DFT results

aqueous oxidation of the Si-H bond of Si(OSiH3)2(SiH3)-H (a cluster model of silicon's native oxide) by H2O2 with HF, extra explicit H2O: 3, etchant: 1 M and preassociated, oxidation: multistep; LC-ωPBE-D3(BJ)/SMD//B3LYP-D4 (remark: this method missed its lab check; in ωB97M-V/SMD it lies below a neighboring minimum, so is no barrier from that side); relative Gibbs energy of TS1 (Si-O bond forming and H transfer, 25 °C, separated reactants taken as zero): 62.5 kJ/mol